DFT results

The metal atom (of those within 4 Å) whose 1s level changes most at an O vacancy (charge +2) in amorphous In-Zn oxide (In:Zn = 1:5) was studied in HSE06 ΔSCF on r2SCAN geometries (remark: not checked against measurements; a learned potential made the glass; without the cell's charged background, about 0.2 eV higher per unit of positive charge; some sites aren't minima in HSE06; some sites include a lasting rearrangement of the glass), where its ΔEB(Zn 2p) relative to the Zn average in the defect-free film (mean of 24 sites where the atom is Zn) equals 0.68 eV, its minimum Zn 2p core-level binding-energy shift over 24 Zn sites (relative to the Zn mean in the defect-free film) equals -0.07 eV, its highest zinc 2p binding-energy shift among the 24 sites occupied by zinc, with that element's mean in the defect-free film taken as zero equals 1.21 eV, its Zn 2p BE shift vs. the defect-free film's Zn mean (average of the 16 sites with 3 O as bonded neighbors) equals 0.86 eV and its Zn 2p BE shift vs. the defect-free film's Zn mean (average of the 8 sites with 4 O as bonded neighbors) equals 0.32 eV.
Within r2SCAN ΔSCF, a Zn atom (with a share of the trapped electrons; neighbours O at 1.89, 2.03 and 2.28 Å; nearest metal Zn at 2.47 Å; 3.88 Å from the defect) at interstitial H (charge -1; as a hydroxyl; nearest metals Zn at 2.4 Å, Zn at 2.4 Å, Zn at 2.7 Å, Zn at 2.9 Å and Ga at 3.3 Å) in Ga-Zn-O in the amorphous phase (Ga:Zn at. ratio 1:2) (remark: not checked against measurements; a learned potential made the glass; metals trap two of the electrons, and in HSE06 such forms are almost never as stable as charge +1; includes a lasting rearrangement of the glass; without the cell's charged background, about 0.2 eV higher per unit of positive charge) is found to have a Zn 2p XPS binding energy shift vs. the mean over Zn atoms in the defect-free film of 0.09 eV.